SrHfSb2O8 [#164] | DFT-r2SCAN | theoretical energy band gap: 2.93 eV
InGaAlSb3 [Cm], +3% uniaxial strain along [001], other dimensions held | TPSSh | theoretical energy band gap: 0.67 eV